| crystal | space group | functional | lowest zone-centre optic mode frequency (negative when imaginary) [cm-1] |
|---|---|---|---|
| RuRh$_{2}$Zn | Cmmm | GGA-PBEsol | 62.92 |